Calculated properties

crystal	case	functional	remark	result
InGaZnO4 in the amorphous phase	O atom (bonded to 1 In, 1 Ga and 2 Zn; 3.13 Å from the defect) at an O vacancy holding one H (charge -1; as H on metal; the missing O was bonded to 3 In; nearest metals In at 1.7 Å, In at 1.8 Å, In at 2.2 Å, Zn at 3.1 Å and In at 3.2 Å)	HSE06 on r2SCAN geometries	such values missed their lab check; a learned potential made the glass; it may ionize in a larger cell; metals trap two of the electrons, and in HSE06 such forms are almost never as stable as charge +1	¹⁷O C_Q -2.35 MHz
amorphous 4:2:3 indium-gallium-zinc oxide	O atom (neighbours Ga at 1.85 Å (which has 5 O), Zn at 1.89 Å (4 O), Ga at 1.89 Å (4 O)), sample 6, generated by quenching, no defect introduced, smeared by 1 eV, energy axis anchored to the peak position measured for ZnO	r2SCAN with a full core hole	not checked against measurements; a learned potential made the glass	oxygen K-edge photoabsorption cross section at peak 1 of 2 0.99 Mb; cross section at the 2nd of 2 maxima in the O K-edge NEXAFS 1.13 Mb
the aqueous reaction H3PO4 + Ti(OH)3(OTiF2(OH)) → TiF2(OH)(OP(O)(OH)2) + Ti(OH)4	undissociated molecules at 1 mol/L in pure water, no explicit solvent	DLPNO-CCSD(T)/CBS//B3LYP-D4 plus ωB97M-V/SMD solvation	checked against only a few measurements	ΔrG(25 °C) 19.9 kJ mol⁻¹
the gas-phase protolysis TiF4 + CH3C(O)OH → Ti(CH3C(O)O)F3 + HF	-	ωB97X-D3(BJ)	-	R_Ti–F (reacting bond in reactant 1) 1.74 angstrom; MBO(Ti–F) for the reacting bond in the first reactant 0.98; q_Hirshfeld(Ti) in the first reactant 0.84 e; R_H–O (reacting bond in reactant 2) 0.97 angstrom; MBO of the reacting H–O bond in reactant 2 0.95
amorphous 1:2:1 indium-gallium-zinc oxide	Ga atom (bonded to 4 O at 1.81 to 1.88 Å), defect-free, melt-quenched sample 7	LAK on r2SCAN geometries	such values missed their lab check; a learned potential made the glass	nuclear quadrupole coupling constant C_Q of ⁷¹Ga 8.8 MHz
zircon (ZrSiO4)	Fe(Si) center	DFT-HSE06	this method missed its lab check on levels	ZPL of the conduction-band-to-defect transition (initial charge state 0) 4.64 eV; relaxation energy for electron capture in charge state 0 1.43 eV; average phonon energy for electron capture in charge state 0 95 meV; HR factor S, lower limit (e⁻ capture, charge state 0) 15.1; classical barrier for electron capture by multiphonon emission at a center of charge 0 1.81 eV; PL peak position for radiative electron capture by the 0 charge state 3.21 eV
alpha-Al2O3	Pb(Al) center, spin state with total moment 1 μB for defect charge 0 and 0 μB for defect charge -1	DD-r2SCAN	such values missed their lab check	emission linewidth at 0 K for electron capture by the 0 charge state 0.69 eV; emission FWHM at 0 K for hole capture in charge state -1 0.65 eV
TS1 (Zr(OH)3-OZr(OH)3 + HF, Zr–O cleavage, ZrO2 cluster model, aq.)	6 further explicit waters, etchant at 1 mol/L, a path on which the metal first binds the new group; at this point: Zr-F forms	B3LYP-D4/C-PCM	-	internuclear distance of the scissile Zr–O bond to the leaving group 1.998 angstrom; abs(ν_imag) 304 cm⁻¹; length of the forming Zr–F bond 2.760 angstrom; ∠(forming bond, bond to LG) 83 deg